| Compound | Symmetry | Case | Functional | Remark | Result |
|---|---|---|---|---|---|
| monoclinic HfO2 | P2_1/c, no. 14 | N-vacancy pair (N_O–V_O), at O sites with 4 Hf neighbors (average 2.20 Å) and 4 Hf neighbors (average 2.20 Å), spin moment 1 μB in the 0 charge state and 0 μB in the -1 charge state, with the 0 charge state in a metastable structure | DD-r2SCAN | the host also self-traps holes; such values missed their lab check | PL FWHM (0 K, hole capture, initial charge -1) 0.49 eV |
| diamond (C) | - | Li at a substitutional site, spin state with total moment 2 μB for defect charge -1 and 1 μB for defect charge -2 | HISS | such values missed their lab check | emission linewidth at 0 K for electron capture by the -1 charge state 0.31 eV; PL FWHM (0 K, hole capture, initial charge -2) 0.29 eV |
| HfZrO4 | Pc | Ta on Hf's site next to interstitial H, net spin 1 μB at charge -1 and 0 μB at charge -2, in a metastable form at charge -2 | HISS | a lower electronic state was found; the host also self-traps holes; such values missed their lab check | PL FWHM (0 K, hole capture, initial charge -2) 0.49 eV |
| zinc-blende GaAs | F-43m | Si on As's site next to a vacancy of As, net spin 0 μB at charge 0 and 1 μB at charge -1 | DFT-HSE06 | one charge is never the lowest (negative U); such values missed their lab check | PL FWHM (0 K, hole capture, initial charge -1) 0.13 eV |
| beta-Ga2O3 | C2/m | Zr on Ga's site next to a vacancy of O, on the Ga site with 6 O neighbours at a mean 2.00 Å and the O site with 4 Ga neighbours at a mean 2.01 Å, net spin 1 μB at charge +2 and 0 μB at charge +1, in a metastable form at charge +2 and +1 | DD-r2SCAN | one charge is never the lowest (negative U); the pair isn't bound at some charges; such values missed their lab check | emission linewidth at 0 K for electron capture by the +2 charge state 0.50 eV |
| wurtzite GaN | P63mc | Mn on Ga's site next to a vacancy of N, net spin 4 μB at charge +1 and 5 μB at charge 0, in a metastable form at charge +1 | DFT-HSE06 | such values missed their lab check | emission linewidth at 0 K for electron capture by the +1 charge state 0.44 eV |
| beta-Si3N4 | - | Ti-vacancy pair (Ti_Si–V_N), N site, CN = 3 (Si), d_avg = 1.74 Å, M = 0 μB (q = -1), 1 μB (q = -2), metastable at q = -1 | DD-r2SCAN | such values missed their lab check | emission linewidth at 0 K for electron capture by the -1 charge state 0.54 eV; PL FWHM (0 K, hole capture, initial charge -2) 0.55 eV |
| AlN | - | C-vacancy pair (C_N–V_Al), total magnetic moment 0 μB for q = 0 and 1 μB for q = -1, metastable configuration at q = 0 | DFT-HSE06 | one charge is never the lowest (negative U); the same atoms are lower as another defect; a lower electronic state was found; such values missed their lab check | emission linewidth at 0 K for electron capture by the 0 charge state 0.41 eV |
| 4H-SiC | - | B-vacancy pair (B_C–V_Si), Si_h–C_k site pair, total magnetization 2 μ_B (q = -1) and 1 μ_B (q = -2) | DD-r2SCAN | the same atoms are lower as another defect; such values missed their lab check | PL FWHM (0 K, hole capture, initial charge -2) 0.38 eV |
| Si | - | S-O pair (S_Si–O_i), total magnetic moment 1 μB for q = +1 and 0 μB for q = 0, metastable configuration at q = 0 | HISS | such values missed their lab check | PL FWHM (0 K, hole capture, initial charge 0) 0.09 eV |
| antiferrodistortive SrTiO3 | - | Tc substitutional on Ti, spin state with total moment 0 μB for defect charge +3 and 1 μB for defect charge +2 | DFT-r2SCAN | depends on the cell's size; may include a distortion of the host itself; such values missed their lab check | emission linewidth at 0 K for electron capture by the +3 charge state 0.47 eV |
| anatase TiO2 | I41/amd | N on O's site, net spin 1 μB at charge +2 and 0 μB at charge +1, in a metastable form at charge +2 | DFT-HSE06 | one charge is never the lowest (negative U); the host also self-traps holes; such values missed their lab check | PL FWHM (0 K, hole capture, initial charge +1) 0.57 eV |
| Ge | - | C-C pair (C_Ge–C_Ge), total magnetic moment 0 μB for q = -2 and 1 μB for q = -3, metastable configuration at q = -2 | HISS | a lower electronic state was found; the pair isn't bound at some charges; such values missed their lab check | PL FWHM (0 K, hole capture, initial charge -3) 0.13 eV |
| alpha-Al2O3 | R-3c | interstitial Ta, net spin 0 μB at charge +3 and 1 μB at charge +2, in a metastable form at charge +2 | HISS | one charge is never the lowest (negative U); it has rearranged away from the named sites; such values missed their lab check | emission linewidth at 0 K for electron capture by the +3 charge state 0.70 eV; PL FWHM (0 K, hole capture, initial charge +2) 0.71 eV |
| c-BN | - | interstitial H atom, spin state with total moment 0 μB for defect charge +1 and 1 μB for defect charge 0 | DD-r2SCAN | such values missed their lab check | emission linewidth at 0 K for electron capture by the +1 charge state 0.69 eV; PL FWHM (0 K, hole capture, initial charge 0) 0.63 eV |
| cubic Y2O3 | - | interstitial H atom, total magnetic moment 1 μB for q = 0 and 0 μB for q = -1, metastable configuration at q = 0 | DFT-HSE06 | one charge is never the lowest (negative U); such values missed their lab check | emission linewidth at 0 K for electron capture by the 0 charge state 0.59 eV |